Computed values

When P-4m2 InAlP₂ doped with 1.4×10²¹ cm⁻³ C (12.5% of the Al sites) (ordered alloy, neutral dopants (periodic supercell), pristine r2SCAN lattice, site symmetry Cs, spin-orbit coupling excluded) is calculated with LAK on r²SCAN geometries (remark: not checked against measurements; another form is close in energy, and other methods may prefer it), the shift on doping of the fourth-lowest level into which the conduction band edge splits (minority spin) is 0.426 eV and the spectral weight of the fourth-lowest level into which the conduction band edge splits (minority spin) is 14 %.